Computed values

According to HSE, interstitial O in CaAs2O6 (P-31m) has a (+/0) CTL above the VBM of 1.76 eV, a (+/0) CTL below the CBM of 3.95 eV, a (0/2−) CTL above the VBM of 4.83 eV and a (0/2−) CTL below the CBM of 0.88 eV.
According to r²SCAN+rVV10, the (11-20) surface plane of CdZnSe2 (cadmium zinc selenide) (P3m1, no. 156) (CdZnSe2-terminated, with CdZnSe2 beneath, from the bulk band edges) has an E_vac − E_CBM of 4.57 eV.
According to r²SCAN with HSE06 band edges, an interstitial chlorine atom in cubic indium(III) oxide (remark: further charges may be stable) has a number of singly occupied orbitals in the +3 charge state of 0.00, a number of singly occupied orbitals in the +1 charge state of 0.00, a number of singly occupied orbitals in the 0 charge state of 1 and a number of singly occupied orbitals in the -1 charge state of 0.00.
According to r²SCAN, the (1 1 0) surface plane of La2YB10O19 (C2, no. 5) (O-terminated, with O and La beneath) has a work function of 1.73 eV.
At the r²SCAN level, a random alloy of Lu0.5Gd0.5TaO4 (P2/c) shows a mean absolute spin magnetic moment within Gd atomic spheres of 6.86 Bohr magnetons.
At the r²SCAN level, FeSbTe (P21/c, no. 14) shows a Fermi-level density of states g(EF) in the presence of SOC of 0.14 per eV per atom.
According to HSE, a calcium monovacancy adjacent to yttrium at the calcium position in fluorite calcium fluoride (remark: the host may rearrange around Y_Ca–v_Ca(+1)) has a (+/0) CTL above the VBM of 1.27 eV and a (+/0) CTL below the CBM of 8.18 eV.
At the r²SCAN+rVV10 with HSE06 band edges level, thulium at the sodium position in CsNaTe (cesium sodium telluride) (P4/nmm, no. 129) (remark: further charges may be stable) shows a non-4f unpaired-electron count for net charge +2 of 0.00 and a non-4f unpaired-electron count for net charge +1 of 1.
At the HSE level, a boron monovacancy in Sr3B6O11F2 (P21, no. 4) (site 2a at 0.1 0.86 0.94) shows a (2+/+) CTL above the VBM of 0.81 eV, a (2+/+) CTL below the CBM of 6.43 eV, a (+/0) CTL above the VBM of 2.23 eV, a (+/0) CTL below the CBM of 5.02 eV, a (2−/3−) CTL above the VBM of 2.84 eV and a (2−/3−) CTL below the CBM of 4.40 eV.
At the r²SCAN with HSE06 band edges level, interstitial B in Li6Ho(BO3)3 (P21/c) (remark: further charges may be stable) shows a number of singly occupied orbitals in the +3 charge state of 0.00, a number of singly occupied orbitals in the +1 charge state of 0.00, a number of singly occupied orbitals in the -1 charge state of 0.00, a number of singly occupied orbitals in the -2 charge state of 1 and a number of singly occupied orbitals in the -3 charge state of 0.00.
At the r²SCAN+rVV10 with HSE06 band edges level, interstitial P in Ba3In2P4 (C2/c) shows a number of singly occupied orbitals in the +1 charge state of 0.00, a number of singly occupied orbitals in the 0 charge state of 1 and a number of singly occupied orbitals in the -1 charge state of 0.00.
According to r²SCAN+rVV10, Sr2S (P4/nmm) has an energy cost of exfoliation per unit area (ΔE_exf) of 56.3 meV/Å^2, an energy per atom required to isolate a layer from the bulk of 171 meV/atom, a monolayer work function of 2.40 eV, a vertical distance between the top and bottom atoms of a layer of 8.97 Å and a lattice strain on going from bulk to free-standing monolayer of -0.7 %.
According to r²SCAN with HSE06 band edges, selenium at the arsenic position in FeAs4 (iron arsenide) (C2221, no. 20) (site 8c at 0.18 0.19 0.62, in the growth that favours it most) has a formation energy (charge +1, Fermi level at VBM) of -0.19 eV and a formation energy (charge 0, Fermi level at VBM) of 1.21 eV.
At the HSE level, a random solid solution of Cu3AsS3Se (I-42m, no. 121) shows a calculated energy gap of 0.43 eV.
According to HSE, fluorine at the oxygen position adjacent to fluorine at the oxygen position in theta-aluminum oxide has a pair binding energy for F(O) (q = +1) + F(O) (q = +1) ⇌ (F(O)–F(O)) (q = +2) (energy released on pairing) of -0.39 eV, a pair binding energy for F(O) (q = -1) + F(O) (q = +1) ⇌ (F(O)–F(O)) (q = 0) (energy released on pairing) of 1.18 eV, a pair binding energy for F(O) (q = -1) + F(O) (q = 0) ⇌ (F(O)–F(O)) (q = -1) (energy released on pairing) of 1.35 eV and a pair binding energy for F(O) (q = -1) + F(O) (q = -1) ⇌ (F(O)–F(O)) (q = -2) (energy released on pairing) of 0.72 eV.
According to HSE, the (0 1 0) surface plane of ivsite (Na3(HSO4)(SO4)) (terminated by half a plane of Na, with O beneath, from the bulk band edges) has a VBM depth below vacuum of 7.18 eV.
According to r²SCAN, the (01-11) surface of CaCu2F9 (P321) (ending in half a plane of F over F and F, from the bulk band edges) (remark: The work function lies outside the usual range, so it may be wrong; The electron affinity lies outside the usual range, so it may be wrong) has a VBM depth below vacuum of 9.23 eV.
According to r²SCAN, a neutral nickel monovacancy in nickel digermanide (Cmce, no. 64) (Ni-rich) has a formation energy E_f of 1.27 eV.
At the r²SCAN level, the (1 1 0) surface plane of Mn5Ge2 (manganese germanide) (Ibam, no. 72) (Mn-terminated, with Ge beneath) shows a directionally averaged tensile surface stress of 0.0 N/m.
According to r²SCAN with HSE06 band edges, a calcium monovacancy in niocalite Ca7NbSi4O17F (site 2a at 0 0.12 0, in the growth that favours it most) has a defect formation energy with EF halfway between the VBM and CBM of 1.12 eV.
According to r²SCAN, the (1 0 0) surface plane of potassium niobium oxide (Amm2, no. 38) (terminated by half a plane of KO, with NbO2 beneath, from the bulk band edges) has a VBM depth below vacuum of 4.93 eV.
According to r²SCAN+rVV10, the (1 0 0) surface plane of anti-Th3P4-type Yb4As3 (terminated by half a plane of As, with 2 Yb beneath) has a directionally averaged tensile surface stress of 0.5 N/m.
At the HSE level, strontium at the silver position in Ag2Al2TeSe3 (C2, no. 5) shows a (+/0) CTL above the VBM of 2.16 eV and a (+/0) CTL below the CBM of 0.03 eV.
According to HSE, aluminum at the beryllium position in CdBeS2 (cadmium beryllium sulfide) (Pna21, no. 33) (remark: further charges may be stable) has a (+/−) CTL above the VBM of 3.52 eV and a (+/−) CTL below the CBM of 0.07 eV.